KAg$_2$PS$_4$ (I$\bar{4}$2m), electron carriers
functional: HSE06+SOC
(PF/τ)_max (300 K): 2.1 ×10¹⁰ W/(m K² s)
(PF/τ)_max (600 K): 6.0 ×10¹⁰ W/(m K² s)
(PF/τ)_max (900 K): 16 ×10¹⁰ W/(m K² s)

MgIn$_2$Te$_4$ (P$\bar{4}$2m)
functional: r2SCAN+rVV10 and r2SCAN
ν of the strongest IR band: 147 cm-1
I$_{IR}$ of the strongest band: 324 km/mol
infrared intensity sum: 1200 km/mol
highest polar LO phonon frequency: 275 cm-1

CsTmCoS$_3$ (Cmcm), calculated at 600 K
functional: r2SCAN+rVV10
frequency at which the normalised accumulated lattice thermal conductivity for 100 nm crystallites reaches 50%: 58 cm-1
frequency at which the normalised accumulated lattice thermal conductivity for 100 nm crystallites reaches 90%: 129 cm-1

BaSr$_2$Mn$_2$Si$_4$O$_{14}$ (C2), calculated at 300 K
functional: r2SCAN+U
third-order anharmonic force in classically sampled thermal configurations as a percent of the harmonic force: 14
% of heat-carrying phonon scattering from 4ph processes: 6
coherences' conductivity κ$_C$ as a percentage of total lattice thermal conductivity: 12

Na$_2$MgGeO$_4$ (Pc)
functional: r²SCAN
first-neighbor distance r(Ge–O): 1.76 angstrom
first-neighbor distance r(Mg–O): 1.94 angstrom
first-neighbor distance r(Na–O): 2.26 angstrom

Y4N2SeS2 (C2/m), at 300 K
functional: r²SCAN
median speed of the phonons responsible for heat conduction along the easiest heat-flow direction: 2.4 km/s
median τ$_{ph}$ (heat carriers, highest-κ direction): 14 ps

Cu$_2$ZnSiS$_4$ (Pmn2$_1$)
functional: r²SCAN
root mean square displacement (RMSD) of Cu along the crystallographic a axis at 298 K: 0.119 angstrom
RMS atomic displacement (Cu, b axis, 298 K): 0.116 angstrom
u$_{rms}$,∥c(Cu, 298 K): 0.108 angstrom
root mean square displacement (RMSD) of Zn along the crystallographic a axis at 298 K: 0.105 angstrom
RMS atomic displacement (Zn, b axis, 298 K): 0.105 angstrom
u$_{rms}$,∥c(Zn, 298 K): 0.101 angstrom

La$_6$WO$_{12}$ (R$\bar{3}$), calculated at 600 K
functional: r²SCAN
a-axis lattice thermal conductivity: 1.9 W/(m K)
lattice thermal conductivity along the b axis: 1.9 W/(m K)
LTC along the c-axis: 2.2 W/(m K)

Hf$_2$N$_2$S (P$\bar{3}$m1)
functional: HSE06+SOC
intrinsic Seebeck coefficient at 900 K with DOS scattering: 168 μV/K

Hf$_3$SnO$_8$ (P2)
functional: r²SCAN
Fröhlich coupling constant α$_h$: 5.1
Fröhlich coupling constant α$_e$: 2.5

Sr$_2$DyNbO$_6$ (P2$_1$/c)
functional: r²SCAN
mean on-site force constant Φ$_{ii}$ of Sr: 107 N/m
mean on-site force constant Φ$_{ii}$ of Dy: 261 N/m
mean on-site force constant Φ$_{ii}$ of Nb: 433 N/m
mean on-site force constant Φ$_{ii}$ of O: 168 N/m

Ruddlesden–Popper Sr$_3$Ti$_2$O$_7$, electron carriers
functional: r2SCAN+SOC
thermopower S with 1e+18 carriers/cm³ at 900 K: -651 μV/K
thermopower S with 1e+19 carriers/cm³ at 900 K: -453 μV/K
thermopower S with 1e+20 carriers/cm³ at 900 K: -257 μV/K
thermopower S with 1e+21 carriers/cm³ at 900 K: -81 μV/K

MgBeSn$_2$As$_4$ (I$\bar{4}$), electron carriers
functional: HSE06+SOC
(PF/τ)_max (300 K): 7.9 ×10¹⁰ W/(m K² s)
(PF/τ)_max (600 K): 30 ×10¹⁰ W/(m K² s)
(PF/τ)_max (900 K): 59 ×10¹⁰ W/(m K² s)

C$_4$H$_{12}$BKO$_{12}$Sr (P1)
functional: r2SCAN and r2SCAN+rVV10
largest linear electro-optic coefficient: 1.25 pm/V
maximum electro-optic figure of merit n³r: 4.87 pm/V
highest n³r normalized by the relative permittivity in the field direction: 0.91 pm/V

Rb$_2$Nb$_3$Cl$_9$ (C2/m)
functional: r2SCAN+rVV10
mean on-site force constant Φ$_{ii}$ of Rb: 32 N/m
mean on-site force constant Φ$_{ii}$ of Nb: 299 N/m
mean on-site force constant Φ$_{ii}$ of Cl: 93 N/m

Mn3Pt5 (Cmmm)
functional: GGA-PBEsol
current-weighted electron mean free path at 300 K: 17 nm
current spin polarization (majority spin positive): 49 %

L21 Ni$_2$ZrSn
functional: r²SCAN
maximum phonon energy: 27 meV

Ba2BiAlS5 (Cmc21)
functional: r2SCAN and r2SCAN+rVV10
remark: signs depend on the cell's orientation
EO coefficient r51: -4.37 pm/V
EO coefficient r23: -2.66 pm/V
EO coefficient r33: -1.47 pm/V
EO coefficient r13: -0.84 pm/V
EO coefficient r42: -0.80 pm/V

InGeSe (R$\bar{3}$m)
functional: r2SCAN+SOC
remark: The undoped crystal's own electrons and holes change the coefficient by 10 μV/K or more up to 10¹⁸ per cm³ at 600 K and up to 10¹⁹ at 900 K, and the second set's often at heavier doping and lower temperature too. Those values hang on the gap, and on giving electrons and holes the same relaxation time. r2SCAN usually makes a gap too narrow. HSE06 gives these bands a gap of 0.72 eV
intrinsic thermopower at 300 K: -311 μV/K
intrinsic thermopower at 600 K: -169 μV/K
intrinsic thermopower at 900 K: -119 μV/K

NaZnZr2F11 (C2/m)
functional: HSE06
high-frequency dielectric constant: 2.13
refractive index n: 1.46
Δn: 0.016
reflectance in the transparent region below the gap: 0.035
α$_e$: 13.9 Å³ per formula unit

RbGeBr$_3$ (Pna2$_1$), electron carriers
functional: r2SCAN+SOC
thermopower S with 1e+18 carriers/cm³ at 300 K: -446 μV/K
thermopower S with 1e+19 carriers/cm³ at 300 K: -259 μV/K
thermopower S with 1e+20 carriers/cm³ at 300 K: -130 μV/K
thermopower S with 1e+21 carriers/cm³ at 300 K: -63 μV/K

ordered W$_{0.25}$Mo$_{0.75}$ (P2/m)
functional: r²SCAN
phonon energy at 50% accumulation of the 77 K electrical resistivity: 22 meV

LiAlAs$_2$O$_7$ (C2)
functional: r²SCAN
elastic stiffness constant C$_{11}$: 192 GPa
elastic stiffness constant C$_{12}$: 67.0 GPa
elastic stiffness constant C$_{13}$: 92.1 GPa
elastic stiffness constant C$_{22}$: 191 GPa
elastic stiffness constant C$_{23}$: 77.4 GPa
elastic stiffness constant C$_{33}$: 251 GPa

zeolite Li-ABW (LiAlSiO$_4$·H$_2$O)
functional: r²SCAN
high-frequency edge of the phonon DOS: 3691 cm-1
ω$_{LO}$,max at Γ: 3691 cm-1
⟨ω$_{ph}$⟩: 730 cm-1
Debye temperature from the mean phonon frequency: 1400 K
largest phonon DOS gap: 1965 cm-1
vibrational zero-point energy: 135.7 meV per atom